DFT results

Q: What does r²SCAN give for F<sub>7</sub>NpRb<sub>2</sub> (C2/c)?
A: The electron effective mass along [001] is 8.3 m₀.

Q: What does r²SCAN give for K<sub>3</sub>O<sub>4</sub>Sb (P2/c)?
A: The electron effective mass at 4° from c* is 0.38 m₀, the m<sub>e</sub>*[010] is 0.45 m₀ and the electron m* at 4° relative to the a axis is 0.48 m₀.

Task: estimate the r2SCAN+U result for CoO<sub>6</sub>U<sub>2</sub> (P321).
Answer: m<sub>e</sub>* in the ab plane 24 m₀ and electron effective mass along [001] 18 m₀

Task: estimate the r2SCAN+U+rVV10 result for Br<sub>12</sub>HgMn<sub>5</sub> (C2/m).
Answer: effective electron mass in the a direction 1.6 m₀, m<sub>e</sub>*[010] 1.6 m₀ and effective electron mass along c* 26 m₀

Task: estimate the r2SCAN+U result for CuMg<sub>30</sub>O<sub>32</sub>Ti (P4/mmm).
Answer: electron effective mass along [001] 7.8 m₀

Task: estimate the r²SCAN result for Br<sub>2</sub>F<sub>11</sub>Rb (I4/mcm).
Answer: m<sub>e</sub>* in the ab plane 3.2 m₀ and electron effective mass along [001] 31 m₀

Task: estimate the r²SCAN result for potassium beryllium fluoroborate (R32).
Answer: m<sub>e</sub>* in the ab plane 0.64 m₀ and electron effective mass along [001] 0.51 m₀

Task: estimate the r²SCAN result for calcium acetylide (Immm).
Answer: electron effective mass along [001] 0.41 m₀, m<sub>e</sub>*[010] 0.67 m₀ and effective electron mass in the a direction 1.4 m₀

Task: estimate the r2SCAN+rVV10 result for AsPS<sub>3</sub> (Ima2).
Answer: electron effective mass along [001] 0.42 m₀, effective electron mass in the a direction 1.3 m₀ and m<sub>e</sub>*[010] 1.4 m₀

Q: What does r2SCAN+U give for ClCoO<sub>2</sub>Ra (Cmcm)?
A: The electron effective mass along [001] is 0.81 m₀ and the effective electron mass in the a direction is 3.7 m₀.

Task: estimate the r2SCAN+U result for lithium vanadium fluorophosphate (P-1).
Answer: effective electron mass in the a direction 2.2 m₀ and effective mass of electrons (2° from the normal to the a–c plane) 37 m₀

Task: estimate the r²SCAN result for NaAgV2O4F4 (P2/c).
Answer: electron effective mass along [001] 9.4 m₀ and m<sub>e</sub>*[010] 19 m₀

Task: estimate the r2SCAN+rVV10 result for Na2Tb2ZrSe6 (C2/m).
Answer: m<sub>e</sub>*[010] 0.51 m₀, electron m* at 4° relative to the a axis 0.55 m₀ and electron effective mass at 4° from c* 1.0 m₀

Task: estimate the r2SCAN+rVV10 result for CdCsGdS<sub>3</sub> (Cmcm).
Answer: electron effective mass along [001] 11 m₀ and effective electron mass in the a direction 18 m₀

Q: What does r2SCAN+rVV10 give for Cl<sub>8</sub>OOs<sub>2</sub> (C2/m)?
A: The m<sub>e</sub>*[010] is 2.4 m₀ and the electron m* at 12° relative to the a axis is 9.3 m₀.

Q: What does r²SCAN give for Na2Pb(CO3)2 (R-3)?
A: The m<sub>e</sub>* in the ab plane is 0.71 m₀ and the electron effective mass along [001] is 0.94 m₀.

Task: estimate the r2SCAN+rVV10 result for gold monoiodide (P4<sub>2</sub>/ncm).
Answer: m<sub>e</sub>* in the ab plane 0.55 m₀ and electron effective mass along [001] 0.39 m₀

Task: estimate the r²SCAN result for BiScF6 (R-3).
Answer: m<sub>e</sub>* in the ab plane 1.1 m₀ and electron effective mass along [001] 1.1 m₀

Task: estimate the r2SCAN+U+rVV10 result for V6O5F19 (P1).
Answer: [1−10]-direction electron mass 3.2 m₀

Task: estimate the r²SCAN result for Ca<sub>3</sub>CrN<sub>4</sub> (Pbca).
Answer: effective electron mass in the a direction 1.1 m₀, electron effective mass along [001] 2.2 m₀ and m<sub>e</sub>*[010] 4.4 m₀

Q: What does r2SCAN+U give for ZrV2F8 (C2/m)?
A: The electron effective mass along [001] is 2.2 m₀ and the m<sub>e</sub>*[010] is 5.5 m₀.

Task: estimate the r2SCAN+U result for RbBa2VF8 (P2/m).
Answer: electron m* at 2° relative to the a axis 5.0 m₀

Task: estimate the r²SCAN result for SrB4O6F2 (P-1).
Answer: electron effective mass at 4° from c* 0.53 m₀, electron m* at 5° relative to the a axis 0.73 m₀ and effective mass of electrons (19° from the normal to the a–c plane) 0.76 m₀

Q: What does r²SCAN give for yttrium diselenide (P2<sub>1</sub>/c)?
A: The m<sub>e</sub>*[010] is 0.31 m₀, the electron effective mass along [001] is 0.38 m₀ and the effective electron mass in the a direction is 0.61 m₀.

Task: estimate the r²SCAN result for SrTaAsO6 (P312).
Answer: m<sub>e</sub>* in the ab plane 0.51 m₀ and electron effective mass along [001] 1.8 m₀

Q: What does r2SCAN+U give for Ba<sub>2</sub>FeO<sub>6</sub>Te (I4/mmm)?
A: The m<sub>e</sub>* in the ab plane is 0.33 m₀ and the electron effective mass along [001] is 0.38 m₀.

Task: estimate the r2SCAN+rVV10 result for ClIrTe<sub>2</sub> (R3m).
Answer: m<sub>e</sub>* in the ab plane 0.82 m₀ and electron effective mass along [001] 5.3 m₀

Task: estimate the r2SCAN+rVV10 result for Tl2HoYSe4 (P2/m).
Answer: m<sub>e</sub>*[010] 0.69 m₀, electron m* at 4° relative to the a axis 0.72 m₀ and electron effective mass at 4° from c* 2.1 m₀

Task: estimate the r2SCAN+rVV10 result for C<sub>4</sub>H<sub>8</sub>Cl<sub>4</sub>O<sub>2</sub>Te (Cmcm).
Answer: electron effective mass along [001] 0.60 m₀, m<sub>e</sub>*[010] 7.7 m₀ and effective electron mass in the a direction 15 m₀

Task: estimate the r2SCAN+rVV10 result for Br<sub>3</sub>ClMgRb<sub>2</sub> (Immm).
Answer: m<sub>e</sub>*[010] 0.34 m₀, effective electron mass in the a direction 0.38 m₀ and electron effective mass along [001] 0.40 m₀

Q: What does r²SCAN give for K<sub>4</sub>Np<sub>3</sub>O<sub>12</sub>Pa (C2/m)?
A: The electron effective mass along [001] is 2.7 m₀, the effective electron mass along a* is 36 m₀ and the m<sub>e</sub>*[010] is 36 m₀.

Task: estimate the r2SCAN+rVV10 result for AuI<sub>5</sub>Rb<sub>2</sub> (I4mm).
Answer: m<sub>e</sub>* in the ab plane 0.17 m₀ and electron effective mass along [001] 9.6 m₀